DFT results

| Compound | Case | Method | Remark | Result |
|---|---|---|---|---|
| Zn-doped Σ11 (113)[1-10] symmetric tilt grain boundary in fcc Ir | Ir-site substitution, d = 1.3 Å from the GB plane, GB area per solute 0.86 nm² | r2SCAN | this method missed its lab check | solute segregation energy, referenced to a substitutional site in bulk Ir (negative values favour segregation) -0.25 eV |
| interfacial Cu in the Ir(111)/N-TiN(111) coincidence interface (N-terminated TiN) | one solute atom per 1.02 nm², with TiN strained 0.8% and 0.8% to fit a 16:13 surface-cell match at 13.9° rotation | PBEsol | not checked against measurements; an idealized interface, with no sites tried inside the TiN | impurity segregation energy from substitutional solution in bulk iridium, energetically most favourable site (negative if bound) -1.18 eV |
| F at the coincidence interface of Ir(111) with Ta-terminated WC-type TaN(0001) | substituting for Ir 0.5 Å from the interface plane, towards the TaN, one solute atom per 1.02 nm², matched at 16:13 surface cells, rotated by 13.9°, TaN strained by 2.7% and 2.7% | r2SCAN | not checked against measurements; an idealized interface, with no sites tried inside the TaN; the solute relaxes over 1 Å off that site | solute segregation energy, referenced to a substitutional site in bulk Ir (negative values favour segregation) -2.71 eV |